Computed values

compound & symmetry & system & theory & result \\
\hline
Y2InS & R-3m & - & PET-OMat-S (machine-learned potential) & volume per atom 25.1 Å³/atom \\
trigonal titanium tin oxide Ti2SnO6 & P-31m & - & GGA-PBEsol & average electronic part of the relative permittivity 6.307; isotropically averaged refractive index n(λ → ∞) 2.511 \\
trigonal beryllium selenide BeSe & P-3m1 & - & optB86b-vdW & volume per atom 18.4 Å³/atom \\
monoclinic scandium indium aluminum nitride Sc2InAlN4 & Pm & +1% [010] uniaxial strain & r²SCAN & min. optical phonon freq. at Γ (imag. as negative) 120.6 cm^-1; average electronic part of the relative permittivity 5.900; isotropically averaged refractive index n(λ → ∞) 2.429 \\
rhombohedral lithium strontium arsenide Li4SrAs2 & R-3m & - & DFT-LDA & hole conductivity effective mass (directional harmonic mean) 0.335 m_e \\
tetragonal YRu2GeSi & I4mm & (001)-plane biaxial strain: +3%, cell clamped out of plane & HSE12+SOC & strain energy Es 36.30 meV per atom; ⟨σ∥⟩ (tension positive) 10.80 GPa \\
SnGe4 & R3m & - & r²SCAN & computed band gap 0.00 eV \\
cubic barium zirconium niobium oxide Ba2ZrNbO6 & Fm-3m & - & r²SCAN+SOC & computed band gap 0.00 eV \\